With PW6B95-D3(BJ)//ωB97X-D3(BJ), we obtain for the reactant complex of the gas-phase oxidative addition Ir(MeCp) + Cl2 → Ir(MeCp)Cl2 (triplet state) (remark: not checked against measurements; strong spin-orbit coupling is left out) a H(298 K) − ΣH(free reactants, 298 K) of -13.9 kJ mol⁻¹. Calculations on the reactant complex of the gas-phase ligand exchange Co(tmeda)Cl2 + SiH2Cl2 → CoH(tmeda)Cl + SiHCl3 (quartet; tmeda: tetramethylethylenediamine) with ωB97M-V//ωB97X-D3(BJ) (remark: not checked against measurements) yield a H(298 K) − ΣH(free reactants, 298 K) of -24.9 kJ mol⁻¹. Calculations on the reactant complex of the gas-phase protolysis Pt(CH3)Cp(OH)2 + H2O → PtCp(OH)3 + CH4 (singlet) with PBE0-D3(BJ)//ωB97X-D3(BJ) (remark: not checked against measurements) yield a H(298 K) − ΣH(free reactants, 298 K) of -46.8 kJ mol⁻¹. With ωB97M-V//ωB97X-D3(BJ), we obtain for an intermediate of the gas-phase ligand exchange Ru(EtCp)(dmpd) + AlCl3 → Ru(EtCp)Cl + Al(dmpd)Cl2 (singlet, with both the old and the new bonds; dmpd: 2,4-dimethylpentadienyl) (remark: not checked against measurements) a H(298 K) − ΣH(free reactants, 298 K) of -61.4 kJ mol⁻¹. Calculations on an intermediate of the gas-phase ligand exchange YCp3 + Al(CH3)3 → Y(CH3)Cp2 + Al(CH3)2Cp (singlet, with both the old and the new bonds) with PW6B95-D3(BJ)//ωB97X-D3(BJ) (remark: not checked against measurements) yield a H(298 K) − ΣH(free reactants, 298 K) of -41.4 kJ mol⁻¹. Calculations on the reactant complex of the gas-phase silylation Cu(dmap)2 + SiH2Cl2 → Cu(SiHCl2)(dmap) + Hdmap (doublet; Hdmap: 1-dimethylamino-2-propanol, dmap: 1-dimethylamino-2-propoxide) with PBE0-D3(BJ)//ωB97X-D3(BJ) (remark: not checked against measurements) yield a H(298 K) − ΣH(free reactants, 298 K) of -58.1 kJ mol⁻¹. Calculations on the post-reactive complex in the gas-phase abstraction reaction of O atoms with Ga(CH3)3 to give Ga(CH2)(CH3)2 and OH (triplet state) with ωB97M-V//ωB97X-D3(BJ) (remark: not checked against measurements) yield a H(298 K) − ΣH(free reactants, 298 K) of -159.7 kJ mol⁻¹. Calculations on an intermediate in the gas-phase ligand-exchange reaction Co(CH2CHCH2)(CO)3 + AlH(CH3)2 → CoH(CO)3 + Al(CH2CHCH2)(CH3)2 (off-path singlet with both the original and the newly formed bonds) with PBE0-D3(BJ)//ωB97X-D3(BJ) (ωB97X-V for some structures) (remark: not checked against measurements) yield a H(298 K) − ΣH(free reactants, 298 K) of -58.4 kJ mol⁻¹. Calculations on the product complex of the gas-phase ligand exchange MoOF4 + Zn(C2H5)2 → MoO(C2H5)F3 + Zn(C2H5)F (singlet) with ωB97M-V//ωB97X-D3(BJ) (remark: not checked against measurements) yield a H(298 K) − ΣH(free reactants, 298 K) of -112.9 kJ mol⁻¹. With ωB97M-V//ωB97X-D3(BJ), we obtain for the reactant complex of the gas-phase ligand exchange Hf(N(CH3)2)4 + SiCl4 → Hf(N(CH3)2)3Cl + SiCl3N(CH3)2 (spin multiplicity 1) (remark: not checked against measurements) a H(298 K) − ΣH(free reactants, 298 K) of -58.6 kJ mol⁻¹. With ωB97M-V//ωB97X-D3(BJ), we obtain for the product complex of the gas-phase protolysis TaH3Br2 + H2 → TaH4Br + HBr (singlet) (remark: not checked against measurements) a H(298 K) − ΣH(free reactants, 298 K) of 151.9 kJ mol⁻¹. Calculations on the post-reactive complex in the gas-phase reaction of YCl3 with HI to give YCl2I and HCl (spin multiplicity 1) with PW6B95-D3(BJ)//ωB97X-D3(BJ) (remark: not checked against measurements) yield a H(298 K) − ΣH(free reactants, 298 K) of -53.5 kJ mol⁻¹.